DFT results

Ge1 Ir6 Zn5 (Cmmm); DFT-r2SCAN; optical reflectivity R at 450 nm 46 %; optical reflectivity R at 550 nm 43 %; optical reflectivity R at 633 nm 40 %; optical reflectivity R at 650 nm 40 %
Al1 Pt1 Ti1 (P-62c); DFT-r2SCAN; optical reflectivity R at 450 nm 58 %; optical reflectivity R at 550 nm 54 %; optical reflectivity R at 633 nm 60 %; optical reflectivity R at 650 nm 60 %